DFT results

compound & space group & case & functional & remark & result \\
\hline
hydrogenated amorphous SiC with 42 atomic percent hydrogen (simulated as Si$_{40}$C$_{44}$H$_{60}$) & - & one NH3 molecule, site of lowest insertion energy in one supercell, nearest atom of the unperturbed glass 2.8 Å from its center, tightest contact H–H 2.36 Å & r2SCAN+rVV10 & not checked against measurements; the glass is a bond-switching model & solution energy (relative to the free gas, negative if bound) -0.50 eV; zero-point vibrational energy (ZPVE) correction to the solution energy 0.03 eV \\
dissociative electron ionisation of an isolated Si(SiH$_{3}$)Cl$_{3}$ molecule into SiCl$_{3}$⁺, neutral SiH$_{3}$ and 2 outgoing electrons & - & - & PBE0-D3(BJ)//ωB97X-D3(BJ) & not checked against measurements & thermochemical threshold at 0 K 11.15 eV \\
gaseous MoBr(CO)2 & - & name: bromodicarbonylmolybdenum & ωB97M-V//ωB97X-D3(BJ) & not checked against measurements; a ground state's spin is unsure & vertical ionization potential 8.40 eV; ionization energy (adiabatic) 7.76 eV; vertical electron affinity EA_v 1.98 eV; adiabatic electron affinity (AEA) 2.33 eV \\
B1 TiC & - & H hopping between interstitial positions, path: the lowest for long-range travel & GGA-PBEsol & a doubtful electronic state; not checked against measurements & lowest principal value of the migration dipole tensor, P$_{saddle}$ − ⟨P$_{ground}$⟩ with the ground state averaged over its orientations (positive when it dilates the lattice) -2.7 eV; intermediate principal value of the saddle-point elastic dipole tensor relative to the orientation-averaged ground state (positive = expansive) -1.2 eV; highest principal value of the activation elastic dipole tensor (saddle point minus orientation-averaged ground state, positive for expansion) -1.2 eV \\
an isolated pair of neutral V and Ir atoms & - & lowest electronic state found, the interaction energy over the bare nuclei's repulsion & scalar-relativistic r2SCAN & not checked against measurements & ratio of the interatomic potential to the unscreened nuclear Coulomb repulsion at 0.7 Å 0.0189; ratio of the interatomic potential to the unscreened nuclear Coulomb repulsion at 0.8 Å 0.0122; ratio of the interatomic potential to the unscreened nuclear Coulomb repulsion at 0.9 Å 0.00796 \\
CuAl$_{2}$ & I4/mcm & Sb substituting for Al & r2SCAN + defect scattering theory & not checked against measurements & direction-averaged residual resistivity per atomic percent in the dilute limit 2.72 μΩ cm per at.%; specific residual resistivity along the a axis (dilute limit) 2.80 μΩ cm per at.%; out-of-plane (c-axis) residual resistivity per at.%, dilute limit 2.55 μΩ cm per at.% \\
SiH(NMe2)3 adsorbed on bare monoclinic ZrO2(-111) & - & adsorbed without dissociation, 0.75/nm² & rev-vdW-DF2//r2SCAN+rVV10 & not checked against measurements & adsorbate binding energy E$_{b}$ (more negative = stronger binding) -1.47 eV \\
a shorted capacitor of wurtzite AlN (0001) between SrO-ended SrNbO3(001) electrodes & - & 8 cation planes thick, cubic perovskite SrNbO3 strained to fit the film, abrupt single-domain model & r2SCAN+rVV10 & not checked against measurements; the electrode is strained by up to 5.7%; an electrode reconstructed & out-of-plane polarization P$_{z}$ of the film's central structure, evaluated at zero field with the nonpolar layered hexagonal phase as the reference 125.0 μC/cm2; out-of-plane strain at the film centre with respect to bulk constrained to the same in-plane lattice -0.9 % \\
AlAs & - & O interstitial defect, charge state q = 0 & r2SCAN + T-matrix and Boltzmann transport & this method missed its lab check; rough, as an atom is too loosely held to be harmonic & κ$_{lat}$(300 K) at a defect concentration of 1×10¹⁷ cm⁻³ 100 W/(m·K); lattice thermal conductivity (LTC) with 1 × 10^18 defects/cm^3 at T = 300 K 98.3 W/(m·K); κ$_{ph}$ (T = 300 K, n$_{def}$ = 1 × 10¹⁹ cm⁻³) 84.0 W/(m·K); k$_{ph}$ (300 K, defect conc. 1e20 cm⁻³) 45.0 W/(m·K); phonon thermal conductivity at 300 K and a defect density of 1 × 10²¹ cm⁻³ 16.6 W/(m·K) \\
an extra Ru atom in amorphous TiB2 & - & relaxed from the largest voids, mean over sites & PBEsol on r2SCAN geometries & not checked against measurements; a learned potential made the glass; the glass settled further at some sites & heat of solution relative to bulk Ru -1.16 eV \\
a-InGaZnO (In:Ga:Zn = 4:2:3) & - & O atom (neighbours Ga at 1.79 Å (which has 4 O), Zn at 2.03 Å (4 O), In at 2.06 Å (5 O); 2.32 Å from the defect) at an O vacancy (charge +2; the missing O was bonded to 2 In, 1 Ga and 1 Zn; nearest metals Ga at 2.1 Å, In at 2.4 Å, In at 2.5 Å, Zn at 2.7 Å and In at 3.0 Å) & r2SCAN with a full core hole & such values missed their lab check; a learned potential made the glass & E$_{onset}$(with defect) − E$_{onset}$(without defect) for the same atom's O K-edge absorption 0.44 eV; shift in the center of gravity of the O K-edge absorption relative to the same atom without the defect -0.23 eV \\
clean (111) surface of iridium & - & Cl atom (bonded to 3 Ir of the surface) of reacted SiCl4 (split into Cl3Si (on Ir) and Cl (on Ir)), 0.98 nm⁻² coverage & r2SCAN on r2SCAN+rVV10 geometries & other products may be lower & initial-state Bader charge of Cl (no core hole) -0.35 e; Cl Bader charge (core-hole state, incl. hole charge) 0.01 e; Bader electrons gained by the adsorbate upon core-hole creation (overestimates the charge transfer) 0.67 \\
amorphous InGaZnO4 & - & In atom (bonded to 6 O; 3.29 Å from the defect) at interstitial H (charge -1; as H on metal; nearest metals Ga at 1.7 Å, Zn at 1.7 Å, Ga at 3.0 Å, In at 3.3 Å and Ga at 3.4 Å) & HSE06 on r2SCAN geometries & such values missed their lab check, which had only other elements; a learned potential made the glass; the structure isn't a minimum in HSE06; usually not the lowest form at this charge & C_Q (e²qQ/h) of ¹¹⁵In 129 MHz \\
reaction MoOCl3(g) + NH3(g) → Mo(s) + 1/2 N2(g) + 1/2 O2(g) + 3 HCl(g) & - & - & r2SCAN+rVV10//rev-vdW-DF2 & this method missed its lab check, putting depositions too far uphill & electronic energy change of the reaction, ΔE 3.95 eV; Gibbs free energy of reaction at 200 °C and 1 bar partial pressure of each gas 2.59 eV; Gibbs free energy of reaction at 300 °C and 1 bar partial pressure of each gas 2.37 eV; Gibbs free energy of reaction at 400 °C and 1 bar partial pressure of each gas 2.15 eV \\
LuCuSi & P63/mmc & r2SCAN structure & GGA-PBEsol & - & ρ₀λ product along a (constant mean free path approximation) 18.1 ×10⁻¹⁶ Ω m²; c-axis ρ₀λ figure of merit in the constant-mean-free-path approximation 26.0 ×10⁻¹⁶ Ω m²; ρλ (constant λ, from direction-averaged σ) 20.1 ×10⁻¹⁶ Ω m² \\
the aqueous cleavage of the Si-N bond of Si(OH)3-NHSi(OH)3 (a cluster model of silicon nitride) by OH⁻ & - & 3 further explicit waters, etchant at 1 mol/L, associative path & r2SCAN-D4/SMD//B3LYP-D4 & this method missed its lab check; the change with temperature is unreliable; ωB97M-V's Si-N barriers are far below those from measured etch rates & common logarithm of the transition-state theory (TST) rate per bond per second in 1 molar etchant at 80 °C 5.6 \\
amorphous In-Zn-O with In:Zn = 1:5 & - & O atom (neighbours Zn at 1.98 Å (which has 4 O), Zn at 2.02 Å (4 O), In at 2.18 Å (6 O), In at 2.23 Å (6 O); 3.78 Å from the defect) at an O vacancy holding one H (charge +1; as H on metal; the missing O was bonded to 4 Zn; nearest metals Zn at 1.9 Å, Zn at 2.0 Å, Zn at 2.0 Å, Zn at 2.8 Å and Zn at 3.1 Å) & r2SCAN meta-GGA & such values missed their lab check; a learned potential made the glass & oxygen-17 quadrupolar coupling C_Q -3.08 MHz; electric-field-gradient (EFG) asymmetry η 0.29 \\
Si-terminated fluorite CoSi2(111) with one adsorbed Si atom per cell & - & termination whose next layer down is (Co) at a depth of 0.77 Å, periodic surface cell of 147 Å² & r2SCAN + Boltzmann transport & this method missed its lab check on pure metals & 1 - p (0 for a specular surface) 0.473; slope of film resistivity versus inverse thickness per surface, thick-film limit 8.93 μΩ cm nm; diffuse scattering cross section per defect 23.4 Å²; added resistivity × thickness versus the clean surface, scaled to one defect per nm² 4.41 μΩ cm nm \\
gas-phase reaction WF4(OH)2 → WF3(OH)2 + F & - & - & a collision-limit estimate on r2SCAN-D4//PBE0-D3(BJ) & not checked against measurements & log10 of the upper limit to the high-pressure-limit rate constant (s⁻¹) at 200 °C -36.6; log10 of the upper limit to the high-pressure-limit rate constant (s⁻¹) at 300 °C -27.3; log10 of the upper limit to the high-pressure-limit rate constant (s⁻¹) at 400 °C -20.7 \\
asymmetric 40.5° grain boundary (5 -14 3)/(-5 -13 6) (Σ23) in fcc Ag & - & - & r2SCAN + Landauer transport & this method missed its lab check & area-specific resistance 0.196 fΩ m²; ⟨R⟩, average electron reflection probability 14.6 %; G/A (Landauer) 0.7456 ×10¹⁵ S/m² \\
interstitial O in amorphous In-Ga-Zn oxide (In:Ga:Zn = 2:1:3) & - & at a site where it rests at charge 0 as a peroxide ion, with O bonded to Zn at 1.95 Å, Zn at 2.13 Å, In at 2.24 Å, and O bonded to Zn at 2.02 Å, Ga at 2.16 Å, Zn at 2.47 Å & DD-PBE0 & a learned potential made the glass; not checked against measurements, and a related check on crystals missed; a single hole may be bound too weakly; one site in one model; a lower form of another sort isn't counted & charge-state transition level (0/−) under the CBM 0.24 eV; charge-state transition level (0/−) referenced to the VBM 2.76 eV \\
HfO$_{2}$ & Pca2$_{1}$ & pair made of a H interstitial defect and a H interstitial defect, lowest-energy configuration for each charge state & DD-r2SCAN & not checked against measurements & relaxation volume at charge -2, Fermi level at the top of the valence band 6.7 Å^3; ΔV$_{rel}$ (q = -2, E$_{F}$ = E$_{C}$) 3.1 Å^3; dΔE_f/dε for (001) in-plane biaxial strain (positive in tension), q = -2, ε$_{F}$ = 0 at the VBM -47 meV/%; strain derivative of the defect formation energy under uniaxial tension along [100], charge state -2, Fermi level at the VBM 71 meV/% \\
a-InGaZnO (In:Ga:Zn = 5:1:6) & - & O atom (neighbours Zn at 1.97 Å (which has 5 O), Zn at 1.98 Å (3 O), In at 2.06 Å (5 O), Zn at 2.43 Å (4 O); 2.81 Å from the defect) at interstitial H (charge -1; as H on metal; nearest metals Zn at 1.6 Å, Zn at 1.7 Å, In at 2.7 Å, In at 3.4 Å and Ga at 3.6 Å) & HSE06 on r2SCAN geometries & such values missed their lab check; a learned potential made the glass; usually not the lowest form at this charge; includes a lasting rearrangement of the glass & oxygen-17 quadrupolar coupling C_Q 4.49 MHz; electric-field-gradient (EFG) asymmetry η 0.72 \\
zinc-blende CdS & - & As interstitial defect, μ$_{i}$ = μ$_{i}$(pure element) for every species & HSE06 hybrid DFT & a lower state may be missing; the guest may have taken a host atom's site; not checked against measurements & energy of formation for net charge +3 with the electron chemical potential at the VBM 0.09 eV; energy of formation for net charge -1 with the electron chemical potential at the VBM 5.12 eV \\